Calculated properties

LaSF (P63/mmc), neutral S vacancy, 24-atom cell / DD-r²SCANH (remark: doubtful) / net spin magnetization integrated over the cell: 0.250 Bohr magnetons / largest atomic spin magnetic moment: 0.008 Bohr magnetons
ilmenite-type ZnTiO3 (R-3), Co on the Zn site, sublattice concentration 1/8 / PBEsol+U / net spin magnetization integrated over the cell: 3 Bohr magnetons / largest atomic spin magnetic moment: 2.647 Bohr magnetons
Y2VO5 (C2/c), N substituting for O (site 2 of 5), 1 in 20 / SCAN+rVV10 / net spin magnetization integrated over the cell: 3 Bohr magnetons / largest atomic spin magnetic moment: 0.909 Bohr magnetons
MgZn3SeTe3 (R3m), neutral Zn-on-Te antisite (site 3 of 3), 32-atom cell / DFT (r2SCAN) (remark: doubtful) / net spin magnetization integrated over the cell: 0.223 Bohr magnetons / largest atomic spin magnetic moment: 0.029 Bohr magnetons
RbCN5O2 (P1), Si on the N site (site 4 of 5), sublattice concentration 1/20 / DFT-PBEsol (remark: doubtful: it relaxed to a cell whose proportions differ from the given one's by over 8%) / net spin magnetization integrated over the cell: 1 Bohr magnetons / largest atomic spin magnetic moment: 0.349 Bohr magnetons
KBa2TlI6 (R3), Cs on the Ba site (site 1 of 2), sublattice concentration 1/8 / DFT (LDA) (remark: doubtful: the moment doesn't fit the electron count, so bands are partly filled on this k-mesh) / net spin magnetization integrated over the cell: 0.788 Bohr magnetons / largest atomic spin magnetic moment: 0.117 Bohr magnetons
MgAgCl3 (P-31m), Cu substituting for Mg, 1 in 6 / DFT-PBEsol / net spin magnetization integrated over the cell: 0.998 Bohr magnetons / largest atomic spin magnetic moment: 0.476 Bohr magnetons
Lu2C3N6 (R-3c), Cd on the Lu site, sublattice concentration 1/8 / DFT (r2SCAN) / net spin magnetization integrated over the cell: 1 Bohr magnetons / largest atomic spin magnetic moment: 0.044 Bohr magnetons
Mn2CoAl (F-43m), W on the Mn site (next to 4 Co and 4 Mn), sublattice concentration 1/16 / r²SCAN+rVV10 / net spin magnetization integrated over the cell: 63 Bohr magnetons / largest atomic spin magnetic moment: 3.790 Bohr magnetons
monoclinic AlNbO4, Re on the Nb site, sublattice concentration 1/6 / DFT-PBEsol / net spin magnetization integrated over the cell: 2 Bohr magnetons / largest atomic spin magnetic moment: 0.815 Bohr magnetons
Cu2ZnSnS4 (I-4), Pt on the Zn site, sublattice concentration 1/4 / r²SCAN+rVV10 (remark: doubtful: the moment doesn't fit the electron count, so bands are partly filled on this k-mesh) / net spin magnetization integrated over the cell: 0.594 Bohr magnetons / largest atomic spin magnetic moment: 0.181 Bohr magnetons
Mg2SeTe (R-3m), neutral native Mg interstitial, 52-atom supercell / AM05 (remark: doubtful) / net spin magnetization integrated over the cell: 0.000 Bohr magnetons